[r2SCAN+rVV10] Nb2PtTe6 (space group C2/m, No. 12): Fermi-level DOS projected onto Pt 5d orbitals (per eV per Pt atom) = 0.13, Fermi-level DOS projected onto Nb 4d orbitals (per eV per Nb atom) = 0.42, Fermi-level DOS projected onto Te 5s orbitals (per eV per Te atom) = 0.005, Fermi-level DOS projected onto Te 5p orbitals (per eV per Te atom) = 0.13
[r2SCAN] Ba3Zn10In (space group Immm, No. 71): Fermi-level DOS projected onto Ba 5d orbitals (per eV per Ba atom) = 0.75, Fermi-level DOS projected onto Zn 3d orbitals (per eV per Zn atom) = 0.005, Fermi-level DOS projected onto In 5s orbitals (per eV per In atom) = 0.056, Fermi-level DOS projected onto In 5p orbitals (per eV per In atom) = 0.57
[r2SCAN] YRuSi2 (space group P2_1/m, No. 11): Fermi-level DOS projected onto Y 4d orbitals (per eV per Y atom) = 0.56, Fermi-level DOS projected onto Ru 4d orbitals (per eV per Ru atom) = 0.39, Fermi-level DOS projected onto Si 3p orbitals (per eV per Si atom) = 0.19
[r2SCAN] Y3Ni2Zn4 (space group C2/m, No. 12): Fermi-level DOS projected onto Y 4d orbitals (per eV per Y atom) = 1.01, Fermi-level DOS projected onto Ni 3d orbitals (per eV per Ni atom) = 0.49, Fermi-level DOS projected onto Zn 3d orbitals (per eV per Zn atom) = 0.011
[r2SCAN] Zr4Cu3P8 (space group P-4m2, No. 115): Fermi-level DOS projected onto Zr 4d orbitals (per eV per Zr atom) = 0.48, Fermi-level DOS projected onto Cu 3d orbitals (per eV per Cu atom) = 0.062, Fermi-level DOS projected onto P 3p orbitals (per eV per P atom) = 0.14
[r2SCAN] La6Au5Ga (space group Immm, No. 71): Fermi-level DOS projected onto La 5d orbitals (per eV per La atom) = 0.91, Fermi-level DOS projected onto La 4f orbitals (per eV per La atom) = 0.12, Fermi-level DOS projected onto Au 5d orbitals (per eV per Au atom) = 0.081, Fermi-level DOS projected onto Ga 4s orbitals (per eV per Ga atom) = 0.039, Fermi-level DOS projected onto Ga 4p orbitals (per eV per Ga atom) = 0.47
[r2SCAN] Sc2TiGaN (space group P4/mmm, No. 123): Fermi-level DOS projected onto Sc 3d orbitals (per eV per Sc atom) = 0.50, Fermi-level DOS projected onto Ti 3d orbitals (per eV per Ti atom) = 0.83, Fermi-level DOS projected onto Ga 4s orbitals (per eV per Ga atom) = 0.004, Fermi-level DOS projected onto Ga 4p orbitals (per eV per Ga atom) = 0.039, Fermi-level DOS projected onto N 2p orbitals (per eV per N atom) = 0.033
[r2SCAN] MgNi6As3P (space group P-6m2): Fermi-level DOS projected onto Ni 3d orbitals (per eV per Ni atom) = 0.61, Fermi-level DOS projected onto As 4s orbitals (per eV per As atom) = 0.067, Fermi-level DOS projected onto As 4p orbitals (per eV per As atom) = 0.35, Fermi-level DOS projected onto P 3p orbitals (per eV per P atom) = 0.43
[r2SCAN] HfNi4P2 (space group P4_2/mnm, No. 136): Fermi-level DOS projected onto Hf 5d orbitals (per eV per Hf atom) = 0.93, Fermi-level DOS projected onto Ni 3d orbitals (per eV per Ni atom) = 0.89, Fermi-level DOS projected onto P 3p orbitals (per eV per P atom) = 0.32
[r2SCAN] Ti2VGa2 (space group P4/mbm, No. 127): Fermi-level DOS projected onto Ti 3d orbitals (per eV per Ti atom) = 0.63, Fermi-level DOS projected onto V 3d orbitals (per eV per V atom) = 0.57, Fermi-level DOS projected onto Ga 4s orbitals (per eV per Ga atom) = 0.004, Fermi-level DOS projected onto Ga 4p orbitals (per eV per Ga atom) = 0.11
[r2SCAN] RhGe4P4 (space group P1): Fermi-level DOS projected onto Rh 4d orbitals (per eV per Rh atom) = 0.72, Fermi-level DOS projected onto Ge 4s orbitals (per eV per Ge atom) = 0.13, Fermi-level DOS projected onto Ge 4p orbitals (per eV per Ge atom) = 0.15, Fermi-level DOS projected onto P 3p orbitals (per eV per P atom) = 0.18
[r2SCAN] Pt5InSn (space group P4/mmm, No. 123): Fermi-level DOS projected onto Pt 5d orbitals (per eV per Pt atom) = 0.39, Fermi-level DOS projected onto In 5s orbitals (per eV per In atom) = 0.14, Fermi-level DOS projected onto In 5p orbitals (per eV per In atom) = 0.11, Fermi-level DOS projected onto Sn 5s orbitals (per eV per Sn atom) = 0.031, Fermi-level DOS projected onto Sn 5p orbitals (per eV per Sn atom) = 0.26